Computed values

Compound, Space group, Theory, Result
La2CuAl, Imm2, r²SCAN, formation enthalpy -0.27 eV atom⁻¹
Sc2ZrTiP4, P2/m, r²SCAN, bulk elastic modulus 121 GPa
Sr5Ga5Sn, No. 187, r²SCAN, first-neighbor distance r(Ga–Ga) 2.65 angstrom; minimum Sr–Ga interatomic distance 3.28 angstrom; minimum Sr–Sn interatomic distance 3.33 angstrom
CaMg5Rh6, No. 71, r²SCAN, interband ε2 at 0.5 eV 55; interband ε2 at 0.75 eV 33; interband ε2 at 1 eV 20; interband ε2 at 1.25 eV 13; interband ε2 at 1.5 eV 9.7; interband ε2 at 2 eV 12
Rb3Cu2PuCl9, No. 12, r2SCAN+rVV10, net magnetic moment μ 0.27 μ_B/atom
La6CoPd2, No. 14, r²SCAN, second-order elastic constant C46 0.0 GPa
Sr3Fe2IrO9, No. 164, r2SCAN+U, formation enthalpy -2.21 eV atom⁻¹
LiAcOS, P4/nmm, r²SCAN, conduction-band effective mass 0.55 mₑ
Y3Pt2Sn3, Cmcm, r²SCAN, plasma frequency 2.69 eV; rms Fermi velocity ⟨v_F²⟩^(1/2) 4.77 ×10⁵ m/s; resistivity–mean free path product (ρλ) 35.2 ×10⁻¹⁶ Ω m²; min. plasma freq. 2.09 eV; largest intraband plasma frequency 3.25 eV; ρλ product along the best axis 26.5 ×10⁻¹⁶ Ω m²
InIBr2, P-1, r2SCAN+rVV10, average Bader volume of In 15.9 Å^3; average Bader volume of I 45.1 Å^3; average Bader volume of Br 37.4 Å^3
Fe4Ni5Pt4, No. 87, r²SCAN, N(EF) including spin-orbit coupling 0.51 per eV per atom; cohesion energy calculated with SO coupling 4.95 eV atom⁻¹
Ca2Rh2Ge, No. 15, r²SCAN, Vzz(Ge) -9.08 ×10²¹ V/m²; EFG asymmetry parameter η at the Ge site 0.54; magnitude of CQ(Ge) 43.0 MHz; Ge NQR frequency ν_NQR (highest line) 7.00 MHz
melilite-type Ba2CuGe2O7, -, HSE, computed band gap 3.95 eV
TlPdTeO6, P-31c, r²SCAN, minimum Te–O interatomic distance 1.95 angstrom; minimum Pd–O interatomic distance 2.02 angstrom; minimum Tl–O interatomic distance 2.37 angstrom
SrPd3Sb, No. 74, r²SCAN, plasma frequency 3.45 eV; rms Fermi velocity ⟨v_F²⟩^(1/2) 5.30 ×10⁵ m/s; resistivity–mean free path product (ρλ) 23.0 ×10⁻¹⁶ Ω m²; min. plasma freq. 2.98 eV; largest intraband plasma frequency 3.69 eV; ρλ product along the best axis 19.8 ×10⁻¹⁶ Ω m²
CaNiPd, No. 74, r²SCAN, magnitude of CQ(Ni) 8.85 MHz; Ni NQR frequency ν_NQR (highest line) 4.70 MHz; Vzz(Pd) -12.4 ×10²¹ V/m²; EFG asymmetry parameter η at the Pd site 0.34; magnitude of CQ(Pd) 197 MHz; Pd NQR frequency ν_NQR (highest line) 57.9 MHz